[DFT (PBEsol)] KNaTaNbO6 (Pmmm): direction-averaged optical dielectric constant = 5.846, mean long-wavelength refractive index = 2.418
[DFT (PBE)] CsKSnCl6 (F-43m): direction-averaged optical dielectric constant = 2.740, mean long-wavelength refractive index = 1.655, ne − no = 0.000
[PBE+D3(BJ)] AgInI4 (P2/m) (remark: doubtful): direction-averaged optical dielectric constant = 6.995, mean long-wavelength refractive index = 2.645
[r2SCAN meta-GGA] Th2O2SeS (P4mm): direction-averaged optical dielectric constant = 7.093, mean long-wavelength refractive index = 2.663